First-principles data

MACE-MPA-0+D3(BJ) (machine-learned potential) run on Cd2SSe (space group P3m1), +0.5% uniaxial strain along [0001] finished: energy relative to the unstrained cell = 0.130 meV/atom, uniaxial stress, positive in tension = 0.307 GPa
Stillinger-Weber (force field) run on Cd3Zn5S5Se3 (space group Cm), -0.8% uniaxial strain along [010] finished: energy relative to the unstrained cell = 0.417 meV/atom, uniaxial stress, positive in tension = -0.726 GPa